DFT results

Compound & Space group & Case & Method & Remark & Fermi contact hyperfine coupling a$_{iso}$ of ¹⁷O [MHz] & Anisotropic part b of the ¹⁷O hyperfine interaction (A∥ = a$_{iso}$ + 2b) [MHz] & Oxygen-17 quadrupole coupling constant (QCC) [MHz] & Spin density integrated over the atom's Voronoi cell [electrons] \\
\hline
monoclinic hafnium oxide & No. 14 & $\mathrm{Sc_{Hf}}$–$\mathrm{Al_{Hf}}$ pair, charge -1, spin 1/2, about C1 symmetry, nucleus: O with 3 Hf at 2.10 to 2.14 Å and 1 O at 2.16 Å, 2.16 Å from the atom with the most spin & DD-PBE0 on HSE06 geometries & this charge is never the stable one & -69.2 & -59.6 & -4.66 & 0.357 \\